| Formula | Space group | System | Method | Result |
|---|---|---|---|---|
| Ca7Bi4Al4O7 | C2/c, #15 | - | r²SCAN | V/N 22.4 A^3/atom |
| FeRu2OsGeSi3 | P21 | (100) surface | RPBE | E_ad of C using RPBE 2.99 eV |
| Sr6ZrO8 | Fm-3m, #225 | - | HSE06 | theoretical band gap 5.30 eV |
| beta-zinc molybdate | - | (010)-oriented surface | r²SCAN+U+rVV10 | ionization energy 7.38 eV |
| TiSi (titanium monosilicide) | I41/amd, #141 | - | r²SCAN | net magnetization 0.00 μB per atom |
| ThTaN3 | Pnma, #62 | - | PBEsol | bulk modulus 166 GPa |
| PtTe15O48 | R-3, #148 | - | r²SCANh | theoretical density 6.57 g/cm³; energy relative to competing phases 43 meV per atom |
| Ni2Si3 | P63/mmc, #194 | (0001)-oriented surface, sites: 2 | RPA, on RPBE's structures | RPA adsorption energy of H -0.22 eV; RPA adsorption energy of CO -0.07 eV; RPA adsorption energy of H relative to that of CO -0.15 eV |
| Ag2PbMgS4 | I-4, #82 | - | r²SCAN+rVV10 | bulk modulus 57 GPa |
| Tb5Ag2Sb | Fmmm, #69 | (351)-oriented surface | r²SCAN+rVV10 | surface formation energy 1.13 J/m^2 |
| SrAgAs | F-43m | - | PBEsol | bulk modulus 55 GPa |
| Rb31BaAcTi7O32 | P1, #1 | - | r²SCANh | V/N 21.8 A^3/atom |